- amorphous ternary oxide containing gallium and zinc in a mole ratio of 1 to 1, O atom (neighbours Ga at 1.83 Å (which has 3 O), Zn at 1.94 Å (4 O), Zn at 1.98 Å (4 O); 2.82 Å from the defect) at an O vacancy holding one H (charge 0; as H on metal; the missing O was bonded to 2 Ga and 1 Zn; nearest metals Zn at 1.8 Å, Ga at 1.9 Å, Ga at 2.1 Å, Zn at 3.4 Å and Ga at 3.5 Å): HSE06 on r2SCAN geometries (remark: a learned potential made the glass; this form is never the stable one in HSE06) s-like net spin within the atom's PAW radius 0.004 electrons, p-orbital spin population in the atom's PAW sphere 0.052 electrons
- peroxide state of self-trapped holes (charge +2) in amorphous In-Ga oxide with cation ratio In:Ga = 1:2, on atoms within a few Å of an O site at the VBM, initially bonded to Ga (1.87 Å), In (2.02 Å) and In (2.05 Å): r²SCAN (remark: a learned potential made the glass; not checked against measurements, and a related check on crystals missed; a single hole may be bound too weakly; one site in one model) effective correlation energy U_eff -0.64 eV
- reactant complex of the gas-phase reaction HfCpCl3 + Si(OH)(NH2)3 → Hf(OSi(NH2)3)CpCl2 + HCl, singlet; second reactant: a molecular model of a silanol on nitride; surface modeled: silicon nitride: PBE0-D3(BJ)//ωB97X-D3(BJ) (remark: not checked against measurements) H$_{rel}$ (298 K, separated reactants as zero) -97.4 kJ mol⁻¹
- α-cristobalite SiO$_2$ (101) with silanol number α$_{OH}$ = 4.9 nm⁻² (single silanols), Si atom (in Cl5Si2; bonded to 2 Cl and Si, and to O of the surface) of the adsorbed product of the step O-H* + Si2Cl6 → O-Si(SiCl3)Cl2* + HCl (SiCl3 = trichlorosilyl), adsorbed at an areal density of 0.61/nm²: HSE06 ΔSCF on r2SCAN+rVV10 geometries (remark: not checked against measurements; the product may have lower forms) Si 2p3/2 binding energy shift relative to Si bonded to 3 Cl and Si in gas-phase Si$_2$Cl$_6$ -0.53 eV
- CCHC(CC)CHCHCC(a) → CCHCCHCHCC(a) + C2(a) on the ruthenium (0001) surface: r2SCAN+rVV10//rev-vdW-DF2 (remark: the same calculation in rev-vdW-DF2 missed its lab check) activation barrier relative to the adsorbed reactant 1.43 eV
- *NH$_3$ + *Cl → *NH$_2$ + *HCl on Ir(111): harmonic transition-state theory on optB88-vdW//rev-vdW-DF2 (remark: the same calculation in rev-vdW-DF2 missed its lab check on barriers) log10 of the forward rate coefficient in s⁻¹ per surface site at 200 °C, for unit coverages of the reactants -5.6, log10 of the forward rate coefficient in s⁻¹ per surface site at 300 °C, for unit coverages of the reactants -2.5, log10 of the forward rate coefficient in s⁻¹ per surface site at 400 °C, for unit coverages of the reactants -0.2, log10 of the reverse reaction rate per site in s⁻¹ at unit coverages and 300 °C 8.5
- process RuOCl$_2$(g) + e⁻ → RuOCl(g) + Cl⁺(g) + 2e⁻: CCSD(T)//ωB97X-D3(BJ) (remark: not checked against measurements; some of this molecule's thresholds have a large triples correction; a ground state's spin is unsure; spin-contaminated) reaction threshold energy from thermochemistry at 0 K 16.51 eV
- H/Ge(100)-(2×1) with H-Ge-Ge-H dimers, etch step (*Ge)2(*GeH)GeH + NH3(g) → (*Ge)2GeH(NH2) + *GeH2 (NH3 breaking the Ge-Ge dimer bond), periodic slab with a lateral area of 1.28 nm²: HSE06-D3(BJ)//r2SCAN+rVV10 (remark: its k-points omit Γ, so the gap may be too wide) calculated gap between the highest occupied and lowest unoccupied levels of the thin slab before reaction, including surface states 1.74 eV, E$_{HOMO}$ − E$_{vac}$ of the slab before reaction -5.11 eV, lowest unoccupied level of the slab relative to the vacuum level before reaction -3.37 eV, calculated post-reaction thin-slab bandgap (products adsorbed, surface states included) 1.86 eV
- layered hexagonal phase of GaN with a scandium cation fraction of 41.7%, constrained to stay flat, σ = 0, single SQS configuration, Ga$_{28}$Sc$_{20}$N$_{48}$: r2SCAN+rVV10 (remark: not checked against measurements) energy above the wurtzite phase 135.2 meV per formula unit
- cyclo-CCCH$_2$CH$_2$CHCHCHCH$_2$ adsorbed on Rh(211): optB88-vdW//rev-vdW-DF2 (remark: the same calculation in rev-vdW-DF2 missed its lab check) E$_{form}$ using CH$_4$ gas and H$_2$ gas as references 6.14 eV
- 4H-SiC [P6$_3$mc], manganese-on-silicon substitution, 4H polytype, charge 0, spin 3/2, on the hexagonal site of Si, about C3v symmetry, nucleus: Si with 4 C at 1.87 to 1.89 Å, 3.12 Å from the atom with the most spin, mean of 3 alike: HSE06 (remark: may be spin-contaminated) Voronoi spin population of the atom 0.021 electrons, spin-up minus spin-down s occupation in the atom's PAW sphere 0.005 electrons, p-orbital spin population in the atom's PAW sphere 0.009 electrons, integrated d spin density inside the atomic PAW sphere 0.001 electrons
- WF$_3$(OH) → WF$_2$(OH) + F (gas phase): PBE0-D3(BJ)//ωB97X-D3(BJ) (remark: not checked against measurements; a ground state's spin is unsure) BDE at 0 K 5.27 eV
- zincite (ZnO), interstitial lithium atom, charge +1, atom: O with 1 Li at 1.92 Å and 4 Zn at 2.01 to 2.05 Å, 1.9 Å from the defect: r2SCAN ΔSCF (remark: such values missed their lab check) O 1s core-level shift relative to the perfect crystal 0.58 eV, initial-state component of the oxygen 1s XPS chemical shift, referenced to the defect-free host 0.60 eV, final-state contribution to the O 1s core-level shift relative to the perfect crystal -0.02 eV
- amorphous In-Ga-Zn oxide (In:Ga:Zn = 2:1:3), O atom (neighbours Zn at 1.86 Å (which has 3 O), In at 2.15 Å (6 O), In at 2.17 Å (6 O), In at 2.31 Å (5 O); 2.54 Å from the defect) at an O vacancy (charge 0; the missing O was bonded to 2 In, 1 Ga and 1 Zn; nearest metals Ga at 1.7 Å, In at 2.1 Å, In at 2.4 Å, Zn at 2.7 Å and Zn at 2.9 Å): r²SCAN (remark: not checked against measurements; a learned potential made the glass; it may ionize in a larger cell; with the core hole its sign may differ) initial-state O 1s core-level binding energy shift relative to the O average in the defect-free film 0.47 eV, initial-state oxygen 1s core-electron binding energy minus that of the same atom without the defect 0.34 eV
- substitutional nitrogen impurity (N_O) in amorphous InGaZnO$_4$ prepared by melt quenching at 3 K/ps: HSE06 (remark: a learned potential made the glass; not checked against measurements, and a related check on crystals missed) site-to-site spread (1σ) in the reaction energy of filling V_O from ½N$_2$ (empty q = 0, filled q = -1, E$_F$ at the CBM) 0.51 eV, site-to-site spread (1σ) in the reaction energy of filling V_O from ½N$_2$ (empty q = +2, filled q = -1, E$_F$ at the CBM) 1.10 eV
- EtSH adsorbed on bare NiSi(010), in the setting Pnma, whose b is the shortest axis, molecular adsorption, coverage 0.89 nm⁻²: r2SCAN+rVV10 (remark: the thin slab distorts; the surface is metastable, as it has a lower form; at best metastable, as a reacted form is lower in r2SCAN+rVV10) shortest bond length between an S atom of the adsorbate and an Ni atom of the surface 2.25 Å, largest change in S-C bond length on adsorption 0.012 Å
- gas-phase ion-pair formation e⁻ + PtMe → Pt⁻ + CH3⁺ + e⁻: ωB97M-V//ωB97X-D3(BJ) (remark: not checked against measurements) reaction threshold energy from thermochemistry at 0 K 10.94 eV
- aqueous species Fe(C$_2$H$_5$O$_7$P$_2$)(OH)(H$_2$O)$_3$⁻, octahedral, sextet, ligand bound by 2 phosphoryl O, protonated at alcohol O and phosphoryl O; ligand, in any protonation state: 1-hydroxyethane-1,1-diphosphonate: B3LYP-D4/C-PCM with no outer waters shortest bond length from Fe to the ligand's phosphoryl O 1.951 Å, longest bond length from Fe to the ligand's phosphoryl O 1.964 Å, Fe–O(hydroxo) bond length 1.880 Å, shortest iron–water bond length 2.178 Å, longest Fe–OH2 bond length 2.200 Å
- the reaction SiH2Cl2* → SiH2Cl* + Cl* on Si-terminated Mo3Si(110): rev-vdW-DF2 (remark: this method missed its lab check) activation barrier relative to the adsorbed reactant 0.31 eV, energy of the activated complex relative to the reactant in the gas phase -1.25 eV
- tetragonal (P42/nmc) Hf0.5Zr0.5O2 with Te on 3.12% of the cation sites, stress-free, one quasi-random Zr16Hf15TeO64 cell: r2SCAN+rVV10 (remark: this method missed its lab check) ΔE vs. Pca2_1 61.6 meV per formula unit
- O vacancy with added F near the interface of amorphous HfO2 on monolayer MoS2, at a depth of 1.1 Å in amorphous HfO$_2$ from interface 1: r2SCAN+rVV10 (remark: one site in one model; the defect moves or rebonds away from this site; a lower structure may be missing; not checked against measurements) passivation reaction energy (negative if exothermic) exchanging atoms with F2 molecules (Fermi level at mid-gap of monolayer MoS2) -3.85 eV, passivation reaction energy (negative if exothermic) from HF, releasing 1/2 H2 (Fermi level at mid-gap of monolayer MoS2) -1.03 eV
- gaseous SnH3(vinyl)⁻, doublet, anion of: trihydrido(vinyl)tin: ωB97X-D3(BJ) (remark: the ion is at best metastable) max. Hirshfeld spin on one terminal H atom at the central Sn 0.21, Hirshfeld spin population of the vinyl group 0.26
- adsorbate-free Mo(110), surface Mo atom (bonded to H and 10 Mo; level with the adsorbate-free surface's top heavy atom; one of 3 alike) beside reacted HBr (split into Br (on Mo) and H (on Mo)), adsorbed at an areal density of 0.89/nm²: r2SCAN+rVV10 (remark: other products may be lower) r(Mo-H) 2.04 Å, smallest bonded Mo–Mo distance 2.67 Å, longest Mo–Mo bond 3.15 Å
- diamond cubic Si [Fd$\bar{3}$m], interstitial fluorine atom, charge -1, Td symmetry, atom: the defect's F, with 10 Si as neighbours: r²SCAN (remark: may depend on the cell's size and k-points) on-site IFC along the stiffest principal axis (rest of the lattice fixed) 2.36 eV/Å², middle eigenvalue of the on-site force-constant matrix with all other atoms held fixed 2.31 eV/Å², smallest eigenvalue of the on-site force-constant matrix with all other atoms held fixed 2.07 eV/Å²
- isolated system of one neutral silicon atom and one neutral xenon atom, lowest-energy state found, separate α and β spatial orbitals: scalar-relativistic ωB97M-V (remark: unlike r2SCAN's) twice the total spin projection (2S_z) at 0.25 Å 0.00
- InAs (F-43m) at 6.25% Te occupancy of the As site (1.1×10²¹ Te atoms per cm³), ordered neutral dopants, lattice constants fixed at pristine r2SCAN+rVV10 values: r²SCAN (remark: not checked against measurements; rough, as the carriers share unlike valleys) average relative lattice constant change expected on relaxing the supercell 0.853 %, relative change in lattice parameter per unit dopant concentration 7.67 Å³, calculated ΔE$_g$ from dopant-induced strain only -0.141 eV
- isolated slab with 12 metal-atom layers built from bulk ferroelectric Pca21 Hf$_{0.5}$Zr$_{0.5}$O$_2$ in the (011) orientation, polarization along c, alternating Hf and Zr planes, 1×2 supercell, 1 O²⁻ moved from the negative to the positive surface per 75 Å² cell: r2SCAN+rVV10 (remark: not checked against measurements) ⟨q$_{Bader}$⟩ of cations in cation layer 7 (numbered from the surface that P points to) 2.67 e, ⟨q$_{Bader}$⟩ of cations in cation layer 8 (numbered from the surface that P points to) 2.67 e, ⟨q$_{Bader}$⟩ of cations in cation layer 9 (numbered from the surface that P points to) 2.67 e, ⟨q$_{Bader}$⟩ of cations in cation layer 10 (numbered from the surface that P points to) 2.66 e, ⟨q$_{Bader}$⟩ of cations in cation layer 11 (numbered from the surface that P points to) 2.66 e, ⟨q$_{Bader}$⟩ of cations in cation layer 12 (numbered from the surface that P points to) 2.60 e
- the gas-phase dissociative ionization e⁻ + TeMeCl → TeMe + Cl⁺ + 2 e⁻: B2GP-PLYP-D3(BJ)//ωB97X-D3(BJ) (remark: not checked against measurements) reaction threshold energy from thermochemistry at 0 K 15.44 eV
- gas-phase dissociative ionization e⁻ + Si(NH2)(NMe2) → Si(NH2)⁺ + NMe2 + 2 e⁻: CCSD(T)//ωB97X-D3(BJ) (remark: not checked against measurements) reaction threshold energy from thermochemistry at 0 K 10.61 eV
- monolayer MoS2, after adsorbing 5.7 H per nm², 1.40 nm² cell: r2SCAN+rVV10 (remark: this coverage is unstable against its neighbours, or a lower structure was missed) mean atoms-in-molecules (AIM) charge by Bader partitioning for added H with Mo coordination number 3 -0.32 e, mean length of the H-Mo bonds formed by added H with Mo coordination number 3 1.888 Å
- isolated system of one neutral helium atom and one neutral cesium atom, lowest of the calculated electronic states: scalar-relativistic r2SCAN E(next) − E(lowest) for the electron configurations found at R = 0.1 Å 0.04 eV, E(next) − E(lowest) for the electron configurations found at R = 0.125 Å 0.23 eV, E(next) − E(lowest) for the electron configurations found at R = 0.6 Å 1 eV
- amorphous In-Ga-Zn oxide (In:Ga:Zn = 5:1:3), Zn atom (bonded to 5 O; 3.96 Å from the defect) at an O vacancy (charge +2; the missing O was bonded to 2 In and 2 Zn; nearest metals Zn at 2.3 Å, In at 2.6 Å, Zn at 2.8 Å, In at 2.8 Å and Ga at 3.1 Å): HSE06 on r2SCAN geometries (remark: such values missed their lab check; a learned potential made the glass; includes a lasting rearrangement of the glass) ⁶⁷Zn NQCC (C_Q) -19.8 MHz